| formula | space group | system | theory | remark | result |
|---|---|---|---|---|---|
| β-ZrF4(100) plus one ZrF4 formula unit | - | added Zr atom (originally bonded to 6 F) carrying 1 CO, 1.54 nm² cell | r2SCAN+rVV10 | - | Bader charge of the Zr atom 2.83 e; total Bader charge of the ligands 0.06 e; outward displacement of the Zr atom 0.10 Å; length of the Zr atom's shortest bond to the surface 2.07 Å; number of the Zr atom's remaining bonds to the surface 4 |
| a single Co adatom on one layer of pseudomorphic Ru on Rh(111) | - | - | DFT (PBEsol) | not checked against measurements; the added element's arrangement is assumed | hopping diffusion barrier in the easiest direction 0.295 eV |
| a single W adatom on Pt(111) under 1.5% of biaxial tension | - | - | RPBE | the same calculation in r2SCAN+rVV10 missed its lab check on metal adatoms; the program warned about an electronic state | adsorption energy from the free atom (negative if bound) -6.231 eV |
| ligand redistribution MoBr4(g) + SiCl4(g) → MoBr3Cl(g) + SiBrCl3(g) | - | - | CCSD(T)//ωB97X-D3(BJ) | not checked against measurements | reaction enthalpy at 298 K 16.8 kJ/mol |
| decomposition of surface-bound SiHCl3 to surface-bound SiHCl2 and Cl on Si-terminated MnP-type RhSi(011) (b < a < c) bearing a F precoverage of 10.1 per nm² | - | 1.58 nm² cell | harmonic transition-state theory on rev-vdW-DF2 | this method missed its lab check on clean surfaces' barriers; the surface itself rearranges; the layer rearranges into a lower form than its reference; the layer has a lower arrangement that the search missed; counts from the reactant's rearranged layer; the top may be too high, as its layer is in a higher form than the reactant's; may include a further rebuilding of the surface | log10 of the forward rate constant in s⁻¹ (200 °C) -7.9; log10 of the forward rate constant in s⁻¹ (300 °C) -4.4; log10 of the forward rate constant in s⁻¹ (400 °C) -2.0 |
| amorphous oxide of In and Zn in the atomic ratio 1:1 | - | O atom (bonded to 2 In and 3 Zn; to 2 In and 2 Zn without the defect; 3.15 Å from the defect) at an O vacancy (charge +2; the missing O was bonded to 2 In and 2 Zn; nearest metals In at 2.1 Å, In at 2.2 Å, Zn at 2.4 Å, Zn at 2.7 Å and Zn at 3.3 Å) | r2SCAN meta-GGA | not checked against measurements; a learned potential made the glass; without the cell's charged background, about 0.2 eV higher per unit of positive charge; with the core hole its sign may differ | initial-state O 1s binding-energy shift (relative to its element's mean in the defect-free film) 0.10 eV; initial-state O 1s binding-energy shift (relative to the same atom without the defect) 0.17 eV |
| cubic BN (F-43m) with C on 6.25% of the N sites (5.3×10²¹ cm⁻³) | - | periodic array of neutral dopants, at the undoped r2SCAN lattice, no spin-orbit coupling | TASK on r2SCAN geometries | not checked against measurements | mean energy of the C p level in the valence band (above the valence band edge) -1.41 eV; bottom of the C p level in the valence band (above the valence band edge) -1.63 eV; top of the C p level in the valence band (above the valence band edge) -1.22 eV; filling of the C p level in the valence band 100 %; share on C of the C p level in the valence band 29 % |
| the reaction H2O2* → OOH* + H* on Mo(110) precovered with 12.5 CO per nm² | - | 1.12 nm² cell | optB88-vdW//rev-vdW-DF2 | the same calculation in rev-vdW-DF2 missed its lab check on clean surfaces' barriers; the barrier may be far too high, as the path may not begin at the reactant's lowest pose; only an estimate, as no saddle converged; a reactant or product has no intact minimum | activation barrier from the adsorbed reactant 0.65 eV |
| wurtzite ZnO doped with 25% Ca on the cation sites | - | (0001) film at -2% biaxial strain, one quasi-random Zn36Ca12O48 cell | r2SCAN+rVV10 | - | effective coordination number of Zn 4.0; mean bond length of Zn 1.968 Å; effective coordination number of Ca 4.0; mean bond length of Ca 2.206 Å; effective coordination number of O 3.7; mean bond length of O 2.001 Å |
| amorphous HfO2 with 6.7 OH per nm², then with OH replaced by Cl at 6.7 per nm² | - | recoil ejection of HfCl from the surface, kick along the outward normal to the group HfCl as a whole, which has 2 Hf-O and 3 Hf-Cl bonds to the surface and whose Hf lies 2.37 Å below the highest atom, 1.19 nm² cell at 0 K, one trajectory after a recoil of 15.26 eV | r2SCAN molecular dynamics | a learned potential made the glass | angle of its flight from the normal (as the HfCl2O comes clear) 22 degrees; kinetic energy of its lateral motion (as the HfCl2O comes clear) 0.24 eV; kinetic energy of its rotation and vibration (as the HfCl2O comes clear) 0.43 eV; kinetic energy of the slab (as the HfCl2O comes clear) 2.64 eV; largest displacement in the slab (as the HfCl2O comes clear) 1.11 Å |
| BN | F-43m | recoiling N atom, bonded to 4 B, 184-atom cell at 0 K, kicked along [0.32 -0.48 1], 26° from pointing at a bonded neighbour, on a line that passes 0.6 Å from the N atom 4.4 Å ahead, one trajectory after a recoil of 56.3 eV | r2SCAN meta-GGA | not checked against measurements | energy stored in the relaxed damage 15.37 eV |
| HfZrO4 | Pc | Al_{Zr}–H_{i} center, polar orthorhombic phase, Hf and Zr in alternate (001) planes, charge -1, spin 1/2, about C1 symmetry, nucleus: O with 2 Zr at 2.11 to 2.30 Å and 2 Hf at 2.13 to 2.17 Å, 2.3 Å from the atom with the most spin | PBEsol on HSE06 geometries | this charge is never the stable one | isotropic ¹⁷O hyperfine coupling a -4.13 MHz; axial ¹⁷O hyperfine coupling b (A∥ = a + 2b) -5.65 MHz; quadrupole coupling eQVzz/h of ¹⁷O -0.94 MHz; net spin on the atom (in its Voronoi cell) 0.075 electrons |
| Hf diffusion along the Σ11 (113)[1-10] symmetric tilt grain boundary in fcc Ir | - | - | DFT (PBEsol) | the same calculation in r2SCAN missed its lab check | migration barrier of the pair of substitutional Hf and a vacancy on Ir sites (along [1-10]) 2.14 eV; migration barrier of the pair of substitutional Hf and a vacancy on Ir sites (along [33-2]) 3.16 eV |
| amorphous Na2Si2O5 | - | reaction Na-O + HF → Na-F + H-O of one molecule with one Na-O bond, at one 2.39 Å bond picked as typical, with the attacked Na bonded to 4 O, and the leaving O to 1 Si and 5 Na at angles of 80°, 81°, 105°, 117° and 155° to the bond | rev-vdW-DF2 on r2SCAN+rVV10 geometries | the same calculation in r2SCAN+rVV10 missed its lab check on reaction energies; a learned potential made the glass; other bonds change too; the search is unsure in glasses with a metal; the molecule falls apart with no barrier | reaction energy (from the free gas and the empty glass, negative if favourable) -0.88 eV |
| β-Si3N4(0001) (NH2: 6.0/nm², NH: 6.0/nm²) | - | reaction N-SiH(NMe2)2* + N → N-SiH(NMe2)(NMeCH2)* + NH (hydrogen abstraction by a radical; following N-H* + SiH(NMe2)3 → N-SiH(NMe2)2* + HNMe2; the grafted Si is bonded to one NH of the surface), 1.50 nm² cell | r2SCAN+rVV10 | - | highest occupied level of the slab (before the step, relative to vacuum) -4.39 eV; lowest unoccupied level of the slab (before the step, relative to vacuum) -0.66 eV; change in the cell's outward dipole (at the transition state, from the surface before the step) -0.04 e Å |
| CH3 adsorbed on Si-terminated tetragonal MoSi2(112) precovered with 8.1 Cl per nm² | - | 1.24 nm² cell | rev-vdW-DF2 | this method missed its lab check on clean surfaces; the surface itself rearranges; the layer rearranges into a higher form than its reference, and a lower one may exist; the layer has a lower arrangement that the search missed; may include a further rebuilding of the surface | adsorption energy (negative if bound) -1.84 eV; change in adsorption energy from the clean surface (positive if weaker) 1.00 eV |
| the transition state of the gas-phase ligand exchange Mo(CH2CHCH2)Cp(CO)2 + GeH4 → MoHCp(CO)2 + GeH3CH2CHCH2 | - | singlet path, step 2 of 2 | ωB97X-D3(BJ) | - | magnitude of the imaginary frequency 220 cm-1; Mo-Ge distance (additional bond between the two reactants) 2.86 Å; Mo-Ge Mayer bond order (additional bond between the two reactants) 0.34; total Hirshfeld charge on the first reactant's atoms 0.08 e |
| α-Al2O3 | R-3c | Na on Al's site, charge -1, spin 1/2, about C1 symmetry, nucleus: Al with 6 O at 1.84 to 2.01 Å, 1.87 Å from the atom with the most spin | r2SCAN on HSE06 geometries | - | quadrupole coupling eQVzz/h of ²⁷Al -1.98 MHz; net spin on the atom (in its Voronoi cell) -0.005 electrons |
| amorphous InGaZnO_x (In/Ga/Zn molar ratio 3/1/1) | - | O atom (bonded to 3 In and 1 Zn at 2.00 to 2.33 Å), defect-free, quenched sample 7 | r2SCAN meta-GGA | such values missed their lab check; a learned potential made the glass | quadrupole coupling C_Q of ¹⁷O 1.15 MHz; field-gradient asymmetry η 0.86 |
| thermal atomic layer deposition of Cu on Cu(111) using Cu(hfac)2 followed by Si2H6 | - | doses: 10 Pa for 2 s then 100 Pa for 10 s, with 5 s purges, hfac: hexafluoroacetylacetonate | a mean-field microkinetic model on RPBE//rev-vdW-DF2 (worse than guessing on published processes) | this model missed its lab check; the precursor already loosens a ligand as it lands; the model has no sink for the precursor's carbon, so any that stays limits growth; no growth of Cu, with solid Si favoured; that may be false, as this functional puts deposition too far uphill | net Cu growth per cycle (300 °C) 0.00 atoms/nm²; net Cu growth per cycle (400 °C) 0.00 atoms/nm² |
| α-cristobalite SiO2(101) with 4.9 single silanols per nm² | - | band of the antisymmetric Si-O stretch of O bonded to two Si (one mode per cell) at the reacting site before the step O-SiMe3* + AlMe2(OiPr) → O-AlMe(OiPr)* + SiMe4 (earlier: SiMe3(NMe2) binds at O-H and loses NMe2 as HNMe2), 1.6 nm² cell | rev-vdW-DF2 | not checked against measurements | infrared intensity (per cell, field normal to the surface) 330 km/mol |
| the reaction SiH3CH3* → CH3* + SiH3* on Co/Si-terminated CoSi(100) precovered with 0.6 iPr-dad per nm² | - | 1.56 nm² cell, iPr-dad: 1,4-diisopropyl-1,4-diazabutadiene | harmonic transition-state theory on optB88-vdW//rev-vdW-DF2 | the same calculation in rev-vdW-DF2 missed its lab check on clean surfaces' barriers; the barrier may be too high, as the path starts above the reactants' lowest state | log10 of the backward rate constant in s⁻¹ (300 °C, per site at unit coverages) 2.4; log10 of the reaction probability per collision from the gas (300 °C, if the layer doesn't block it) -3.4 |
| 4H-SiC | - | Ge_{Si}–Si_{C} center, on the hexagonal site of Si and the quasi-cubic site of C, net spin 1 μB at charge +1 and 0 μB at charge 0 | DD-r2SCAN + one-dimensional multiphonon theory with HSE06 coupling | the same atoms are lower as another defect; from an extrapolated curve; near or past the s-wave limit, so it only shows fast capture; such values missed their lab check badly, and real capture can be far faster | direct multiphonon capture cross-section at 300 K (hole capture at charge 0) 2.8e-14 cm² |
| the aqueous cleavage of the Si-N bond of SiF3-N(SiH3)2 (a cluster model of silicon nitride) by two HF | - | 3 further explicit waters, etchant at 1 mol/L, its parts already together, an alternative to the lowest path found, associative path | ωB97M-V/C-PCM//B3LYP-D4 | this method missed its lab check; ωB97M-V's Si-N barriers are far below those from measured etch rates | Gibbs energy barrier at 25 °C (largest rise from the reactants or any minimum reached first) 51.4 kJ/mol |